Computed values

| formula | symmetry | case | method | remark | result |
|---|---|---|---|---|---|
| ScFe₄Al₈(110) surface | I4/mmm | terminated by 2 Fe, with 2 Al beneath | DFT-r2SCAN | - | electron work function 4.10 eV |
| Gd₃ZnAlS₇(101̄0) surface | P6₃ | terminated by half a layer of Zn, with S beneath, from the bulk band edges | DFT-r2SCAN | - | electron affinity χ 3.55 eV |
| MgMnPd6 | I4mm | (101) surface, ending in Mg over Pd and Mn and, on the other side, ending in Pd over Pd, Pd, Pd, Pd and Mn | DFT-r2SCAN | - | average surface energy of the two slab faces 1.74 J/m^2; mean direction-averaged surface stress (tensile positive) 1.5 N/m |
| chalcopyrite BeGeN₂ | - | dysprosium on the germanium site | r²SCAN with HSE06 band edges | further charges may be stable | emission linewidth at room temperature for electron capture by the 0 charge state 0.54 eV |
| AgCdInSe₃ | Cm | V_Cd | r²SCAN+rVV10 with HSE06 band edges | further charges may be stable | number of unpaired electrons in the -1 charge state 1; number of unpaired electrons in the -2 charge state 0.00 |
| Ir₃Ge₇ | Im3̄m | V_Ir (q = 0), at the Ir-rich extreme | DFT-r2SCAN | - | ΔE_f without atomic relaxation 3.87 eV; variation of the total magnetic moment 0.0 Bohr magnetons |
| ScAlCO | P6₃mc | N_O | DFT-HSE06 | - | charge-state transition level (0/-1) referenced to the VBM 0.04 eV; charge-state transition level (0/-1) under the CBM 2.14 eV |
| YScPd(100) surface | Pnma | Y-terminated, with Sc beneath | DFT-r2SCAN | - | direction-averaged surface stress (tensile positive) 2.2 N/m |